Simulation summary

HSE predicts that oxygen vacancy with 2 incorporated hydrogen atoms near the interface of amorphous Al$_{2}$O$_{3}$ on amorphous SiO$_{2}$ (within non-crystalline Al$_{2}$O$_{3}$, 0.6 Å from interface no. 1) (remark: one site in one model; not checked against measurements) has a binding energy relative to 2 separated H interstitials 3.6 Å deep in amorphous SiO$_{2}$ (positive for binding), with the Fermi level at the a-Al$_{2}$O$_{3}$ CBM of 0.55 eV.